V_O + H near the interface of a-Al2O3 on bixbyite In2O3(001), 4.7 Å past interface 1 into the bixbyite In2O3
functional: HSE
remark: one site in one model; the passivant doesn't stay bonded at the defect; not checked against measurements
binding energy (positive if bound) relative to a free H atom (charge +2 before and after): 1.77 eV

V_O with added H near the a-Al2O3/a-InGaZn4O7 interface, within non-crystalline Al2O3, 0.7 Å from interface no. 1
functional: HSE
remark: one site in one model; includes a wider rearrangement of the stack; not checked against measurements
binding energy (positive if bound) relative to a free H atom (charge +1 before and after): 3.67 eV

W_In-H complex near the a-Al2O3/a-In3GaZn2O8 interface, within non-crystalline In3GaZn2O8, 0.3 Å from interface no. 1
functional: HISS
remark: one site in one model; not checked against measurements
binding energy (positive if bound) relative to a free H atom (charge +3 before and after): 1.92 eV
binding energy (positive if bound) relative to a free H atom (charge +2 before and after): 2.29 eV
binding energy (positive if bound) relative to a free H atom (Fermi level at the VBM of amorphous In3GaZn2O8): 4.74 eV
binding energy (positive if bound) relative to a free H atom (Fermi level at mid-gap of amorphous In3GaZn2O8): 3.14 eV
binding energy (positive if bound) relative to a free H atom (Fermi level at the CBM of amorphous In3GaZn2O8): 2.12 eV

As dangling bond (backed by three Ga) with added H near the interface of HfO2 on GaAs(110), 0.9 Å deep in GaAs, from interface 1 at its top (110) face bordering HfO2
functional: HISS
remark: one site in one model; a lower structure may be missing; not checked against measurements
binding energy (positive if bound) relative to a free H atom (Fermi level at the VBM of GaAs): 2.59 eV
binding energy (positive if bound) relative to a free H atom (Fermi level at mid-gap of GaAs): 1.78 eV
binding energy (positive if bound) relative to a free H atom (Fermi level at the CBM of GaAs): 0.97 eV

V_O with added H near the a-Al2O3/a-SiO2 interface, within non-crystalline Al2O3, 1.2 Å from interface no. 1
functional: r²SCAN
remark: one site in one model; not checked against measurements
binding energy (positive if bound) relative to a free H atom (charge +1 before and after): 3.75 eV
binding energy (positive if bound) relative to a free H atom (charge 0 before and after): 2.25 eV
binding energy (positive if bound) relative to a free H atom (Fermi level at the CBM of amorphous Al2O3): 3.79 eV

Ge dangling bond (backed by three O) with added H near the interface of nitrided GeO2 on Ge(001), within non-crystalline GeO2, 5.1 Å from interface no. 1
functional: HISS
remark: one site in one model; a lower structure may be missing; not checked against measurements
binding energy (positive if bound) relative to a free H atom (charge 0 before and after): 3.72 eV
binding energy (positive if bound) relative to a free H atom (Fermi level at mid-gap of Ge): 3.72 eV
binding energy (positive if bound) relative to a free H atom (Fermi level at the CBM of Ge): 3.49 eV

O vacancy with added H near the interface of orthorhombic Hf0.5Zr0.5O2(100) on amorphous SiO2, 0.3 Å deep in the o-phase Hf0.5Zr0.5O2, relative to interface 1
functional: HISS
remark: one site in one model; not checked against measurements
binding energy (positive if bound) relative to a free H atom (charge +1 before and after): 3.69 eV
binding energy (positive if bound) relative to a free H atom (charge 0 before and after): 1.87 eV

V_O with added H near the a-HfO2/a-SiO2 interface, within non-crystalline HfO2, 0.3 Å from interface no. 1
functional: HISS
remark: one site in one model; not checked against measurements
binding energy (positive if bound) relative to a free H atom (charge +1 before and after): 4.13 eV
binding energy (positive if bound) relative to a free H atom (charge 0 before and after): 1.72 eV

Sn on Ga's site with added H near the interface of amorphous Al2O3 on amorphous InGaZnO4, 0.6 Å into the amorphous InGaZnO4 from interface 1
functional: HSE
remark: one site in one model; not checked against measurements
binding energy (positive if bound) relative to a free H atom (Fermi level at the VBM of amorphous InGaZnO4): 5.56 eV
binding energy (positive if bound) relative to a free H atom (Fermi level at mid-gap of amorphous InGaZnO4): 4.25 eV
binding energy (positive if bound) relative to a free H atom (Fermi level at the CBM of amorphous InGaZnO4): 2.93 eV

a Si dangling bond (backed by three O) with added H near the interface of SiO2 on the polar faces of 4H-SiC, 4.6 Å into the amorphous SiO2 from interface 1, the Si face, (0001), of 4H-SiC against SiO2
functional: r²SCAN
remark: one site in one model; a lower structure may be missing; the same calculation in HSE06 missed its lab check
binding energy (positive if bound) relative to a free H atom (charge 0 before and after): 4.26 eV
binding energy (positive if bound) relative to a free H atom (Fermi level at the VBM of 4H-SiC): 2.76 eV
binding energy (positive if bound) relative to a free H atom (Fermi level at mid-gap of 4H-SiC): 4.06 eV
binding energy (positive if bound) relative to a free H atom (Fermi level at the CBM of 4H-SiC): 4.26 eV

V_O with added H near the a-SiO2/a-InGaZnO4 interface, within non-crystalline InGaZnO4, 2.2 Å from interface no. 1
functional: HSE
remark: one site in one model; the passivant doesn't stay bonded at the defect; includes a wider rearrangement of the stack; its depth differs with its charge; not checked against measurements
binding energy (positive if bound) relative to a free H atom (Fermi level at the CBM of amorphous InGaZnO4): 2.99 eV

Ge dangling bond (backed by two Si and one Ge) with added H near the interface of SiO2 on relaxed Si0.5Ge0.5(001), distance from interface 1 into the Si0.5Ge0.5: 1.4 Å
functional: r²SCAN
remark: one site in one model; a lower structure may be missing; the same calculation in HSE06 missed its lab check
binding energy (positive if bound) relative to a free H atom (charge 0 before and after): 3.09 eV
binding energy (positive if bound) relative to a free H atom (Fermi level at the VBM of Si0.5Ge0.5): 3.09 eV
binding energy (positive if bound) relative to a free H atom (Fermi level at mid-gap of Si0.5Ge0.5): 3.09 eV
binding energy (positive if bound) relative to a free H atom (Fermi level at the CBM of Si0.5Ge0.5): 2.86 eV

Sn_In-H complex near the a-HfO2/a-In2O3 interface, within non-crystalline In2O3, 0.3 Å from interface no. 1
functional: HSE
remark: one site in one model; its depth differs with its charge; not checked against measurements
binding energy (positive if bound) relative to a free H atom (Fermi level at the VBM of amorphous In2O3): 5.40 eV
binding energy (positive if bound) relative to a free H atom (Fermi level at mid-gap of amorphous In2O3): 4.38 eV
binding energy (positive if bound) relative to a free H atom (Fermi level at the CBM of amorphous In2O3): 3.36 eV

P_Si–H complex near the Si(001)/SiO2 interface, 3.7 Å from interface 1 on the Si side
functional: HSE
remark: one site in one model; its depth differs with its charge; not checked against measurements
binding energy (positive if bound) relative to a free H atom (charge +1 before and after): 0.99 eV

Si dangling bond (backed by two Si and one O) with added H near the interface of La-doped HfO2/SiO2 on Si(001), in the silicon, 0.5 Å away from interface 1 with SiO2, top (001) face
functional: HSE
remark: one site in one model; a lower structure may be missing; this method missed its lab check
binding energy (positive if bound) relative to a free H atom (charge 0 before and after): 3.64 eV
binding energy (positive if bound) relative to a free H atom (Fermi level at the VBM of Si): 3.42 eV
binding energy (positive if bound) relative to a free H atom (Fermi level at mid-gap of Si): 3.64 eV
binding energy (positive if bound) relative to a free H atom (Fermi level at the CBM of Si): 3.63 eV

As dangling bond (backed by two Ga) with added H near the interface of Al2O3 on As-terminated GaAs(001), 0.7 Å beneath the top (001) surface of GaAs, As-terminated, in contact with Al2O3, interface 1
functional: r²SCAN
remark: one site in one model; a lower structure may be missing; not checked against measurements
binding energy (positive if bound) relative to a free H atom (charge 0 before and after): 2.88 eV
binding energy (positive if bound) relative to a free H atom (Fermi level at the VBM of GaAs): 2.14 eV
binding energy (positive if bound) relative to a free H atom (Fermi level at mid-gap of GaAs): 2.57 eV
binding energy (positive if bound) relative to a free H atom (Fermi level at the CBM of GaAs): 2.48 eV